First-principles data

harmonic transition-state theory on RPBE//rev-vdW-DF2 predicts that the reaction Ru(Cp)* → Ru(cyclo[CCHCHCHCH])* + H* on Ru(10-11) has a log10 of the forward rate constant in s⁻¹ at 200 °C of 0.8, a log10 of the forward rate constant in s⁻¹ at 300 °C of 2.8, a log10 of the forward rate constant in s⁻¹ at 400 °C of 4.2 and a 300 °C reverse rate constant per site at unit coverages, log10(k/s⁻¹) of 6.9.

harmonic transition-state theory on r2SCAN+rVV10//rev-vdW-DF2 predicts that the reaction Al(CH3CH(CH2)CH3)3* → Al(CH3CH(CH2)CH3)2* + CH3CH(CH2)CH3* on Al-terminated θ-CuAl2(001) (remark: the same calculation in rev-vdW-DF2 missed its lab check on barriers; no saddle, as the path falls straight to the products) has a log10 of the forward rate constant in s⁻¹ at 200 °C of 10.9, a log10 of the forward rate constant in s⁻¹ at 300 °C of 11.2, a log10 of the forward rate constant in s⁻¹ at 400 °C of 11.3, a 300 °C reverse rate constant per site at unit coverages, log10(k/s⁻¹) of 9.4 and a base-10 logarithm of the reactive sticking coefficient at 300 °C of 0.0.

harmonic transition-state theory on r2SCAN+rVV10//rev-vdW-DF2 gives the reaction Rh(hfac)(CO)2* + O* → Rh(CO)2* + CF3C(O)2CHC(CF3)O* on Rh(111) (hfac: hexafluoroacetylacetonate) (remark: the same calculation in rev-vdW-DF2 missed its lab check on barriers; the saddle is only one stage's, and another may be higher; DFT didn't follow the whole path; the slab's lower magnetic state isn't used) a log10 of the forward rate constant in site⁻¹ s⁻¹ at 200 °C and unit coverages of -1.7, a log10 of the forward rate constant in site⁻¹ s⁻¹ at 300 °C and unit coverages of 0.8, a log10 of the forward rate constant in site⁻¹ s⁻¹ at 400 °C and unit coverages of 2.5 and a 300 °C reverse rate constant per site at unit coverages, log10(k/s⁻¹) of 9.6.

harmonic transition-state theory on RPBE//rev-vdW-DF2 predicts that the reaction Mo((CH3)3CN)2(N(CH3)2)2* → Mo(CH3C(CH2)(CH3)N)((CH3)3CN)(N(CH3)2)2* + H* on Mo(110) precovered with 1.1 (CH3)3CN per nm² (1.75 nm² cell) (remark: an adsorbed state may be short-lived; may be too fast, as any rise to the separated fragments isn't counted; the reactant is unbound in this method, so this means little) has a log10 of the forward rate constant in s⁻¹ at 200 °C of 4.0, a log10 of the forward rate constant in s⁻¹ at 300 °C of 5.6 and a log10 of the forward rate constant in s⁻¹ at 400 °C of 6.7.

harmonic transition-state theory on optB88-vdW//rev-vdW-DF2 gives the reaction Ir(acac)3* → Ir(CH3C(O)CC(CH3)O)(acac)2* + H* on Ir(111) precovered with 7.4 Si per nm² (1.61 nm² cell, acac: acetylacetonate) (remark: the same calculation in rev-vdW-DF2 missed its lab check on clean surfaces' barriers; may be too fast, as any rise to the separated fragments isn't counted) a log10 of the forward rate constant in s⁻¹ at 200 °C of 5.5, a log10 of the forward rate constant in s⁻¹ at 300 °C of 6.9, a log10 of the forward rate constant in s⁻¹ at 400 °C of 7.9 and a base-10 logarithm of the reactive sticking coefficient at 300 °C of 0.0.

harmonic transition-state theory on rev-vdW-DF2 predicts that the reaction NH* + O* → OH* + N* on Si-terminated hexagonal MoSi2(10-11) (remark: this method missed its lab check on barriers) has a log10 of the forward rate constant in site⁻¹ s⁻¹ at 200 °C and unit coverages of 4.2, a log10 of the forward rate constant in site⁻¹ s⁻¹ at 300 °C and unit coverages of 5.9, a log10 of the forward rate constant in site⁻¹ s⁻¹ at 400 °C and unit coverages of 7.1 and a 300 °C reverse rate constant per site at unit coverages, log10(k/s⁻¹) of 13.1.

harmonic transition-state theory on RPBE//rev-vdW-DF2 gives the reaction Ti(N(CH3)2)2Cl2* + SiI3* → Ti(N(CH3)2)2Cl* + SiClI3* on Si-terminated C54-TiSi2(111) (remark: a lower path, on which other bonds change too, may exist; further bonds break past the saddle) a log10 of the forward rate constant in site⁻¹ s⁻¹ at 200 °C and unit coverages of -6.3, a log10 of the forward rate constant in site⁻¹ s⁻¹ at 300 °C and unit coverages of -2.9, a log10 of the forward rate constant in site⁻¹ s⁻¹ at 400 °C and unit coverages of -0.5 and a 300 °C reverse rate constant per site at unit coverages, log10(k/s⁻¹) of 5.2.